Calculated properties

dissociation of aqueous [Sc(C6H5O7)(H2O)4] into H⁺ and [Sc(C6H5O7)(OH)(H2O)3]⁻, ligand, in any protonation state: citrate by r2SCAN-D4/SMD//B3LYP-D4 with 12 explicit outer waters (remark: the same calculation in ωB97M-V/SMD missed its lab check; the method's mean absolute error on like measurements is 2.6 log units) -> pKa at 25 °C 6.8